Within rev-vdW-DF2 on r2SCAN+rVV10 geometries, one H2 molecule in low-density amorphous SiO2 (remark: not checked against measurements; the glass is a bond-switching model; in some cells the top is approximate, as no saddle converged, or one of the path's saddles is unconfirmed, so the barrier may be too low) is found to have a barrier to permeation (highest point of the easiest path through the glass, relative to the free gas, median over 5 cells) of -0.03 eV and a barrier to diffusion (highest point of the easiest path through the glass, relative to the lowest site, median over 5 cells) of 0.09 eV.